Calculated properties

With PET-OMAD-S (machine-learned potential), we obtain for a two-dimensional crystal of Mo1 S1 Te1 (P3m1) (1L) (remark: doubtful: it includes the strain energy of another functional's geometry) a formation energy of -0.5 eV/atom. Calculations on MgHg2S3 (P3m1) with WC (remark: doubtful: it includes the strain energy of another functional's geometry) yield a formation energy of -0.6 eV/atom. With revPBE, we obtain for Hf2 O9 Sr3 Zr1 (Cmmm) (remark: doubtful: it includes the strain energy of another functional's geometry) a formation energy of -3.1 eV/atom. Calculations on a sheet of InS (R3m) (1 layer) with LAK (remark: doubtful: it includes the strain energy of another functional's geometry) yield a formation energy of -0.8 eV/atom. Calculations on ordered Ga0.5Al1.5BAs2P (Cm) with r2SCAN+rVV10 (remark: doubtful: it includes the strain energy of another functional's geometry) yield a formation energy of -0.3 eV/atom. Calculations on a two-dimensional crystal of S1 Se5 Sn3 (Cm) (1L) with r2SCAN+D3(BJ) yield a formation energy of -0.4 eV/atom. With SevenNet-l3i5 (machine-learned potential), we obtain for ordered CdTe0.5Se0.25S0.25 (P-42m) a formation energy of -0.5 eV/atom. With DFT-PBE, we obtain for ordered Sc0.5In0.125Al0.125Ga0.25N (P2/m) (remark: doubtful: it includes the strain energy of another functional's geometry) a formation energy of -1.2 eV/atom. With DFT-PBEsol, we obtain for Br2 Cd2 In1 S4 Sb1 (Cm) (remark: doubtful: it includes the strain energy of another functional's geometry) a formation energy of -0.6 eV/atom. With DFT (r2SCAN), we obtain for CaMg3Te8 (R-3) a formation energy of -0.8 eV/atom. With PET-MAD-S 1.6 (machine-learned potential), we obtain for InSe (Pnnm) a formation energy of -0.6 eV/atom. As measured, InSe (rhombohedral, R3m) has a formation enthalpy of -118 kJ/mol, or -0.6115 eV/atom (298 K). With DFT (LDA), we obtain for InGaAlBP4 (Cm) (remark: doubtful: it includes the strain energy of another functional's geometry) a formation energy of -0.2 eV/atom.